[DFT-r2SCAN] Cd6Be2Se5Te3 [P3m1, no. 156] (remark: without LO-TO splitting): highest-frequency Γ mode without LO–TO splitting = 529 1/cm
[SOGGA] SrAgF4 [I4/mcm, no. 140] (remark: doubtful: it includes the strain energy of another functional's geometry): formation enthalpy = -2.47 eV/atom
[DFT (LDA)] Sn2Bi2STe4 [P-3m1, no. 164] (remark: without LO-TO splitting): highest-frequency Γ mode without LO–TO splitting = 187 1/cm
[DFT-PBEsol] Be2GeSiP4 [I-4, no. 82]: lowest Γ-point phonon frequency excluding acoustic modes (imaginary reported as negative) = 153.1 1/cm, average lattice thermal conductivity at room temperature = 68.12 W/(m·K), lattice contribution to the thermal conductivity normal to the c axis at room temperature = 69.02 W/(m·K), c-axis phonon thermal conductivity κph at room temperature = 66.34 W/(m·K), isotropic average of the lattice thermal conductivity tensor at room temperature in the absence of isotopic disorder = 76.27 W/(m·K)
[DFT-PBEsol] CdB2SiO6 [R-3]: volume = 9.1 Å³ per atom
[SevenNet-l3i5 (machine-learned potential)] Li4OBrI [I4mm, no. 107] (remark: doubtful: it relaxed to a cell whose proportions differ from the given one's by over 8%): second-order elastic constant C44 = 6.61 GPa, Poisson's ratio νH in the Hill approximation = 0.193, vL (polycrystal) = 2.709 km/s, transverse elastic wave velocity in the polycrystal = 1.670 km/s, elastic-constant Debye temperature TD = 206.1 K
[HSE12] K3ScCl6 [R-3, no. 148], +1.6% uniaxial strain along [0001]: calculated band gap = 6.37 eV
[MACE-MPA-0 (machine-learned potential)] AgCNS [Pnnm], -1.5% biaxial strain in the (001) plane: lowest Γ-point phonon frequency excluding acoustic modes (imaginary reported as negative) = 20.03 1/cm
[MACE-MPA-0 (machine-learned potential)] Ge6STe5 [P-3m1]: bulk modulus = 51 GPa
[Stillinger-Weber (force field)] Cd3Hg2Te5 [R3m]: GH = 17.56 GPa, Young's modulus (Voigt–Reuss–Hill average) = 46.31 GPa, second-order elastic constant C11 = 68.16 GPa, second-order elastic constant C12 = 30.87 GPa, second-order elastic constant C13 = 28.48 GPa, second-order elastic constant C33 = 70.37 GPa
[DFT-r2SCAN] Li2Ga2S2TeSe [C2, no. 5]: formation enthalpy = -1.03 eV/atom
[DFT-HSE06] Au2InAlS2Se2 [C2, no. 5], -3% biaxial strain in the (010) plane: calculated lowest direct bandgap = 2.815 eV
[SevenNet-l3i5 (machine-learned potential)] LaAgO [P4/nmm, no. 129]: volume = 22.6 Å³ per atom
[PBEsol+DMFT] MgMoAu2 [P4/mmm], on the lattice of MgMoIr2: largest long-lived d-shell local moment in the paramagnetic state = 0.164 Bohr magnetons, highest instantaneous on-site magnetic moment of the d electrons = 1.801 Bohr magnetons, mass enhancement m*/m = 1.115
[DFT-PBEsol] HgZnCd2SSe3 [Cm] (remark: doubtful: the gap is so narrow that the bands may be inverted): hole effective mass mh* harmonically averaged over directions = 0.090 mₑ
[WC] SrRuO3 [I4/mcm, no. 140], +1% biaxial strain in the (110) plane, other dimensions held: magnetic moment per atom = 0.32 Bohr magnetons per atom; vs observed: unstrained SrRuO3 (orthorhombic): saturation moment per atom = 0.28 μB (low temperature)
[DFT-r2SCAN] Heusler HfPd2Sn (remark: without LO-TO splitting): highest-frequency Γ mode without LO–TO splitting = 144 1/cm
[EV93] BaAsPN4 [Cc]: hole effective mass mh* harmonically averaged over directions = 2.708 mₑ
[DFT-r2SCAN] Mg5ZnSe2Te4 [P3m1, no. 156] (remark: without LO-TO splitting): highest-frequency Γ mode without LO–TO splitting = 321 1/cm
[r2SCAN+D3(BJ)] Sc2SnSi3O11 [P1, no. 1], on the lattice of Al2SnSi3O11 (remark: without LO-TO splitting): highest-frequency Γ mode without LO–TO splitting = 1112 1/cm
[SevenNet-l3i5 (machine-learned potential)] Y2ScRh3Ni3In3 [Imm2, no. 44]: bulk modulus = 108 GPa
[DFT-HSE06] Pb2HgSeTe2 [P1, no. 1]: volume = 33.0 Å³ per atom
[WC] zinc-blende Si0.5Ge0.5, at 3 GPa: volume = 21.0 Å³ per atom
[rSCAN] CaAlAg4 [F-43m, no. 216]: volume = 19.8 Å³ per atom